{"compound": "AsB4PSb2", "space_group": "I-42m", "system": "+1.5% isotropic strain within the (001) plane", "method": "HSE12", "calculated smallest valence-to-conduction band gap at the same k-point [eV]": 1.527}
{"compound": "BaGe2Pt3", "space_group": "P6/mmm", "method": "GGA-PBEsol", "ΔEf [eV atom⁻¹]": -0.7}
{"compound": "Be2SSe", "space_group": "P-4m2", "system": "at 3 GPa", "method": "DD-r2SCANH", "calculated band gap Eg [eV]": 3.9}
{"compound": "CdO4Zn3", "space_group": "R3m", "method": "r2SCAN meta-GGA", "effective mass of electrons [m0]": 0.13}